Simulation summary

When beta-cristobalite silica (space group No. 122) (-2.4% biaxial strain in the (100) plane) is calculated with PBEsol (remark: doubtful: two programs disagree under PBEsol), the directionally averaged hole effective mass (harmonic mean) is 5.360 m_e.
When CaZnGe2O6 (space group R-3) is calculated with WC, the directionally averaged hole effective mass (harmonic mean) is 2.074 m_e.
When KCO₂H (space group No. 63) (+2% biaxial strain in the (100) plane, other dimensions held) is calculated with PBEsol, the directionally averaged hole effective mass (harmonic mean) is 2.338 m_e, the median energy of optical excitations is 11.70 eV, the strain energy is 0.863 meV atom⁻¹ and the half-trace of the in-plane stress tensor (compression negative) is 0.789 GPa.
When CdPb₃SeTe₃ (space group No. 8) (+3% biaxial strain in the (001) plane) is calculated with GLLB-SC (remark: doubtful), the directionally averaged hole effective mass (harmonic mean) is 0.305 m_e.
When Al₂Ga₅Sb₇ (space group No. 119) (+1.2% uniaxial strain along [001]) is calculated with r2SCAN, the directionally averaged hole effective mass (harmonic mean) is 0.100 m_e, the strain energy is 0.771 meV atom⁻¹ and the uniaxial normal stress (compression negative) is 0.768 GPa.
When ordered GaTe₀.₂₅Se₀.₅S₀.₂₅ (space group No. 156) is calculated with rev-vdW-DF2 (remark: doubtful: the gap is so narrow that the bands may be inverted), the directionally averaged hole effective mass (harmonic mean) is 0.251 m_e.
When SnO (space group I4/m) is calculated with r2SCAN+rVV10, the directionally averaged hole effective mass (harmonic mean) is 0.907 m_e.
When Al₃GaIn₃P₇ (space group No. 160) (-1% biaxial strain in the (0001) plane) is calculated with r2SCAN, the directionally averaged hole effective mass (harmonic mean) is 0.329 m_e, the strain energy is 2.524 meV atom⁻¹ and the half-trace of the in-plane stress tensor (compression negative) is -1.778 GPa.